Within HSE06 ΔSCF on r2SCAN+rVV10 geometries, a Si atom (bonded to 2 H and 2 Cl) of intact adsorbed SiH2Cl2 on AlN(0001), with three F for every four top Al atoms (coverage 1.00 per nm²) (remark: its lab check passed, but had no case like this; the slab has an unscreened polarization field; the slab's own field lowers the top's lines by roughly 0.55 eV against the substrate's; at best metastable, as a reacted form is lower; a bond of the surface opens) is found to have an EB(Si 2p3/2) (adsorbate-free surface E_vac = 0, calibrated to one experimental line) of 109.02 eV.
Ge replacing Al next to Ga replacing Al in α-Al2O3 (charge +1, atom: Ga with 6 O at 1.87 to 2.10 Å, part of the defect) was studied in HSE06 ΔSCF on r2SCAN geometries (remark: such values missed their lab check, which had only other elements), where its Ga 2p BE shift referenced to the gallium-on-aluminum defect with charge 0 equals 0.60 eV.
A surface O atom (bonded to Si, and to Ta of the adsorbate; 0.1 Å above the adsorbate-free surface's top heavy atom) beside the adsorbed product of the step O-Ta(NMe2)4* + H → O-Ta(NMe2)3(NMeCH2)* + H2 (earlier: Ta(NMe2)5 binds at O-H and loses NMe2 as HNMe2) on α-cristobalite SiO2(101) with 4.9 single silanols per nm² (coverage 0.61 per nm²) was studied in PBEsol ΔSCF on r2SCAN+rVV10 geometries (remark: its lab check passed, but had no case like this; the product may have lower forms), where its EB(O 1s) (adsorbate-free surface E_vac = 0, calibrated to one experimental line) equals 536.10 eV and its ΔEB(O 1s) relative to the substrate line equals -1.84 eV.
Pt adsorbed on free-standing monolayer 1T-HfSe2 was studied in r2SCAN+rVV10 (remark: not checked against measurements), where its binding energy of the free neutral atom to the sheet (positive if bound) equals 4.72 eV.
A Ga atom (bonded to 5 O at 1.78 to 2.31 Å) in amorphous Ga2O3 (quenched, defect-free, sample ID 5) was studied in r²SCAN (remark: such values missed their lab check; a learned potential made the glass), where its quadrupole interaction constant C_Q of the ⁷¹Ga nucleus equals -27.8 MHz and its quadrupole asymmetry parameter η equals 0.85.
An O atom (bonded to 1 In and 2 Ga; to 3 In and 1 Ga without the defect; 2.57 Å from the defect) at interstitial H (charge -1; as H on metal; nearest metals In at 1.8 Å, Ga at 1.9 Å, In at 2.5 Å, Zn at 2.6 Å and In at 3.2 Å) in amorphous 2:3:1 indium-gallium-zinc oxide was studied in r²SCAN (remark: such values missed their lab check; a learned potential made the glass; usually not the lowest form at this charge), where its C_Q (e²qQ/h) of ¹⁷O equals -3.94 MHz and its quadrupole asymmetry parameter η equals 0.89.
the reaction Zr(CH2)(CH3)Cp2* → Zr(CH3)Cp2* + CH2* on Si-terminated ZrSi2(021) (axes c < a < b) was studied in harmonic transition-state theory on r2SCAN+rVV10//rev-vdW-DF2 (remark: the same calculation in rev-vdW-DF2 missed its lab check on barriers), where its 200 °C forward rate constant, log10(k/s⁻¹) equals 6.7, its 300 °C forward rate constant, log10(k/s⁻¹) equals 7.5, its 400 °C forward rate constant, log10(k/s⁻¹) equals 8.1 and its 300 °C reverse rate constant per site at unit coverages, log10(k/s⁻¹) equals 7.9.
Na replacing Ga in rhombohedral ZnInGaO4 (space group R3m) (ordered model, q = -2, n_def = 1×10²⁰ cm⁻³, without phonon-carrier scattering) was studied in HSE06 (partly with r2SCAN force constants) + T-matrix and Boltzmann transport (remark: the same calculation in r2SCAN missed its lab check on dopants that give free carriers; the defect's scattering is probably a little low; the real, disordered material conducts heat much less well), where its average defect scattering rate of 1.5 THz phonons from the force-constant difference alone equals 2.0 ns⁻¹.